DFT results

| Formula | Space group | System | Method | Bader charge of As (one atom 2.4 Å from the defect's centre) [e] | Bader charge of As (mean over 3 atoms 2.6 Å from the defect's centre) [e] | Bader charge of Ga (mean over 3 atoms 3.8 Å from the defect's centre) [e] | Bader charge of Ga (mean over 4 atoms 4.0 Å from the defect's centre) [e] | Bader charge of Ga (mean over 3 atoms 4.3 Å from the defect's centre) [e] |
|---|---|---|---|---|---|---|---|---|
| zinc-blende GaAs | F-43m | Cu on Ga's site next to interstitial H, charge -1 | DFT (r2SCAN) | -0.28 | -0.61 | 0.66 | 0.66 | 0.66 |